First-principles data

When the gas-phase dissociation MoCl3(OiPr)⁺ → MoCl2(OiPr) + Cl⁺ is calculated with ωB97M-V//ωB97X-D3(BJ) (remark: not checked against measurements), the dissociation energy at 0 K is 8.34 eV.
When the gas-phase dissociation Ta(NtBu)Br⁺ → Ta(NtBu)⁺ + Br is calculated with ωB97M-V//ωB97X-D3(BJ) (remark: not checked against measurements; a ground state's spin is unsure; spin-contaminated), the dissociation energy at 0 K is 3.74 eV.
When WI6⁻(g) → WI5(g) + I⁻(g) is calculated with ωB97M-V//ωB97X-D3(BJ) (remark: not checked against measurements; far from the other functionals), the dissociation energy at 0 K is 1.95 eV.
We ran ωB97M-V//ωB97X-D3(BJ) on the gas-phase dissociation PCl2(OiPr)⁺ → PCl(OiPr) + Cl⁺ (remark: not checked against measurements) and found that its dissociation energy at 0 K is 7.51 eV.
When the gas-phase dissociation SnCl3(NMe2)⁺ → SnCl3⁺ + NMe2 is calculated with ωB97M-V//ωB97X-D3(BJ) (remark: not checked against measurements), the dissociation energy at 0 K is 2.87 eV.
We ran ωB97M-V//ωB97X-D3(BJ) on the dissociation of gaseous TiOBr2⁺ into TiOBr and Br⁺ (remark: not checked against measurements; unsure, as CCSD(T) disagrees) and found that its dissociation energy at 0 K is 5.01 eV.
When the gas-phase dissociation Te(tBu)2⁺ → Te(tBu) + tBu⁺ is calculated with ωB97M-V//ωB97X-D3(BJ) (remark: not checked against measurements), the dissociation energy at 0 K is 1.23 eV.
We ran ωB97M-V//ωB97X-D3(BJ) on the gas-phase dissociation SnCl4(PMe3)⁻ → SnCl4⁻ + PMe3 (remark: not checked against measurements) and found that its dissociation energy at 0 K is 0.38 eV.
We ran ωB97M-V//ωB97X-D3(BJ) on the gas-phase dissociation ZrF(NMe2)⁺ → ZrF + NMe2⁺ (remark: not checked against measurements; a ground state's spin is unsure; the ion is taken intact, though it has a lower isomer) and found that its dissociation energy at 0 K is 6.49 eV.
When GaH2F⁻(g) → GaHF(g) + H⁻(g) is calculated with ωB97M-V//ωB97X-D3(BJ) (remark: not checked against measurements), the dissociation energy at 0 K is 3.01 eV.
We ran ωB97M-V//ωB97X-D3(BJ) on the Al(NCO)⁻ + Cl dissociation channel of isolated AlCl(NCO)⁻ (remark: not checked against measurements) and found that its dissociation energy at 0 K is 5.25 eV.
We ran ωB97M-V//ωB97X-D3(BJ) on the gas-phase dissociation InMe2(OMe)⁻ → InMe(OMe)⁻ + CH3 (remark: not checked against measurements) and found that its dissociation energy at 0 K is 1.43 eV.
When the gas-phase dissociation SiH2MeCl⁻ → SiH2Me + Cl⁻ is calculated with ωB97M-V//ωB97X-D3(BJ) (remark: not checked against measurements; the ion is at best metastable), the dissociation energy at 0 K is 0.70 eV.
We ran ωB97M-V//ωB97X-D3(BJ) on the fragmentation of gaseous TiF(OH)⁺ to Ti(OH)⁺ and a neutral F atom (remark: not checked against measurements) and found that its dissociation energy at 0 K is 5.66 eV.
When the gas-phase dissociation RuCp(dmpd)⁻ (rearranged) → Ru(dmpd)⁻ + Cp (dmpd: 2,4-dimethylpentadienyl) is calculated with ωB97M-V//ωB97X-D3(BJ) (remark: not checked against measurements; the ion is at best metastable), the dissociation energy at 0 K is 4.38 eV.
We ran ωB97M-V//ωB97X-D3(BJ) on the gas-phase dissociation CF4⁺ (in loosely held pieces) → CF3 + F⁺ (remark: not checked against measurements) and found that its dissociation energy at 0 K is 8.69 eV.